Calculated properties

At the optB86b-vdW level, a bilayer of GaSe-type GaInSe2 (Se-In-Ga-Se from the bottom) on SnSe2 midway between AbC AccA and AbC BaaB stacking (sites lettered from the bottom, anions in capitals, strained to a common lattice) (remark: not checked against measurements; sensitive to the choice of valence shells) shows an energy relative to AbC AccA stacking of 21.97 meV per unit cell and a perpendicular distance between facing atomic planes of neighbouring layers of 3.180 Å.
At the r2SCAN+rVV10 level, a bilayer of GaSe-type Ga2SeTe (Se-Ga-Ga-Te from the bottom) on SnSe2 in AbC CbbC stacking (sites lettered from the bottom, anions in capitals, strained to a common lattice) (remark: not checked against measurements) shows an energy relative to AbC AccA stacking of 78.76 meV per unit cell, a perpendicular distance between facing atomic planes of neighbouring layers of 3.916 Å and an electrostatic potential of the top vacuum region relative to the bottom one of 396.5 mV.
At the r2SCAN+rVV10 level, a bilayer of GaSe-type Ga2SSe (S-Ga-Ga-Se from the bottom) on ZrS2 in AbC CbbC stacking (sites lettered from the bottom, anions in capitals, strained to a common lattice) (remark: not checked against measurements) shows an energy relative to AbC AccA stacking of 70.27 meV per unit cell, a perpendicular distance between facing atomic planes of neighbouring layers of 3.680 Å and an electrostatic potential of the top vacuum region relative to the bottom one of 349.9 mV.
According to DFT (LDA), a bilayer of GaSe-type GaInSe2 (Se-Ga-In-Se from the bottom) on ZrSe2 in AbC CbbC stacking (sites lettered from the bottom, anions in capitals, strained to a common lattice) (remark: not checked against measurements) has an energy relative to AbC AccA stacking of 74.17 meV per unit cell, a perpendicular distance between facing atomic planes of neighbouring layers of 3.595 Å and an electrostatic potential of the top vacuum region relative to the bottom one of -43.2 mV.
At the r2SCAN+rVV10 level, a bilayer of GaSe-type GaInS2 (S-In-Ga-S from the bottom) on SnS2 with its upper layer shifted 5/12 of the cell's long diagonal from AbC CbbC stacking (sites lettered from the bottom, anions in capitals, strained to a common lattice, AbC AccA is at 1/3) (remark: not checked against measurements) shows an energy relative to AbC AccA stacking of 9.09 meV per unit cell, a perpendicular distance between facing atomic planes of neighbouring layers of 3.139 Å and an electrostatic potential of the top vacuum region relative to the bottom one of 441.0 mV.
At the optB86b-vdW level, a bilayer of GaSe-type GaInS2 (S-Ga-In-S from the bottom) on ZrS2 in AbC CbbC stacking (sites lettered from the bottom, anions in capitals, strained to a common lattice) (remark: not checked against measurements) shows an energy relative to AbC AccA stacking of 71.65 meV per unit cell, a perpendicular distance between facing atomic planes of neighbouring layers of 3.576 Å and an electrostatic potential of the top vacuum region relative to the bottom one of -222.5 mV.